compound; case; functional; remark; result
α-cristobalite SiO2(101) with 4.9 NH2 per 100 Å²; "etch step (*O)SiF3 + H2O(g) → *OH + SiF3(OH)(g) (H2O breaking the last Si-O back bond; once the site has reacted with 2 HF), 1.63 nm² cell"; HSE06-D3(BJ)//r²SCAN+rVV10; "not checked against measurements; the surface is metastable, as it has a lower form"; "E_ads of the reactant (negative if bound) -0.50 eV; energy of reaction for infinitely separated reactants and products 0.56 eV; reaction energy from separated reactants to separated products at the most favorable site found 0.33 eV; energy change on forming the adsorbed products from the separated reactants -0.27 eV"
H-terminated Ge(100)-(2×1) with one H per dimer atom; reaction Ge-H* + MgCp2 → Ge-C5H5* + MgH(C5H5) (ligand's swap with surface hydrogen), 1.28 nm² cell; r²SCAN+rVV10; not checked against measurements; "reactant adsorption energy (negative if bound) -0.51 eV; E_rxn (separated products vs. separated reactants) 1.34 eV; reaction energy at the most stable site found, from separated reactants to separated products 1.27 eV; pre-desorption reaction energy, from separated reactants to adsorbed products 0.79 eV; desorption energy of the gaseous product 0.55 eV"